Simulation summary

Task: estimate the PBEsol+SOC result for LaCeNi2Bi2 (P-4m2).
Answer: net magnetic moment μ 0.13 μB/atom

Task: estimate the HSE12 result for the Cd3S2Se(010) surface (Fdd2) (6.3-Å-thick slab).
Answer: calculated smallest direct gap 2.920 eV

Q: What does DFT (LDA) give for PS2 (P-3m1)?
A: The D(E) averaged from about 0.4 eV below to about 0.4 eV above EF is 0.349 states/eV per atom.

Task: estimate the PBEsol+DMFT result for the Mn5Ga6(001) surface (Immm) (5.9-Å-thick slab).
Answer: largest long-lived d-shell local moment in the paramagnetic state 3.576 μB and maximum equal-time d-shell moment 3.702 μB

Q: What does r2SCAN+SOC give for the MoRh3Zn2(101) surface (P4/mmm) (8.2-Å-thick slab)?
A: The calculated band gap is 0.00 eV.

Q: What does vdW-DF-cx give for a (110) thin film of LaAlGe (~8 Å thick, outermost Al replaced by In)?
A: The D(E) averaged from about 0.2 eV below to about 0.2 eV above EF is 0.501 states/eV per atom.

Task: estimate the DFT-PBEsol result for a neutral Se-on-Ga antisite (next to 1 Ga, 1 S and 2 Se) in a sheet of Ga2SeS (32-site supercell, all Δμ = 0 relative to the elemental phases).
Answer: energy of formation 2.86 eV

Q: What does DFT-PBEsol give for Y3ZnGa2 (P4/mmm)?
A: The compression modulus is 71 GPa.

Q: What does DFT-HSE06 give for K substituting for Rb in RbNaTa2O6 (P4/mmm) (1 in 4)?
A: The calculated largest energy gap near the Fermi level is 3.535 eV and the calculated electronic gap between occupied and empty levels is 3.535 eV.

Task: estimate the r2SCAN+rVV10 result for a neutral Zr vacancy in Zr3MnAl3Si2 (P-62m) (27-atom simulation cell).
Answer: D(E) averaged from about 0.4 eV below to about 0.4 eV above EF 0.502 states/eV per atom, DOS spin polarization near EF -12.07 %, net μ_spin per cell 5.397 μB and maximum local spin moment 2.846 μB

Q: What does DFT-PBEsol give for a neutral Ga vacancy (4-fold site) in La2Pd4Ga3Al (P-4m2) (30-site supercell, all Δμ = 0 relative to the elemental phases)?
A: The energy of formation is 1.88 eV.

Task: estimate the HSE12s result for the WMo(100) surface (P4/nmm) (11.1-Å-thick slab).
Answer: vacuum work function 4.72 eV

Q: What does DFT-r2SCAN give for Be2Si2NAs3 (C2)?
A: The cell volume per atom is 15.6 Å³ per atom.

Q: What does DFT-r2SCAN give for a (110) thin film of BaSr2Zn (about 8 Å thick, orientation given in the ordered crystal's axes, with calcium in place of the outermost barium)?
A: The vacuum work function is 2.65 eV.

Task: estimate the HSEsol result for the eta-Mn3N2(110) surface (7.9-Å-thick slab) (remark: not the ground state).
Answer: calculated band gap 0.00 eV

Q: What does DFT-PBEsol give for the Na4TlI5(100) surface (Immm) (9.1-Å-thick slab)?
A: The ionization potential (IP) is 5.00 eV.